DFT results

Task: estimate the r2SCAN+rVV10 result for an α-In2Se3-type single layer of AlGaS2Se whose five atomic planes run S, Al, Se, Ga, S from the bottom up (polar form with its fourfold metal at the bottom, uniform polarization reversal at fixed lattice, starting from fourfold metal below and sixfold above, s = path length over all atoms) (remark: not checked against measurements).
Answer: electrostatic potential step at s = 0.33 Å (vacuum above minus below) -1.68 V, electrostatic potential step at s = 0.72 Å (vacuum above minus below) -1.55 V, electrostatic potential step at s = 1.06 Å (vacuum above minus below) -1.39 V, electrostatic potential step at s = 1.46 Å (vacuum above minus below) -1.09 V, electrostatic potential step at s = 1.72 Å (vacuum above minus below) -0.82 V and electrostatic potential step at s = 2.07 Å (vacuum above minus below) -0.34 V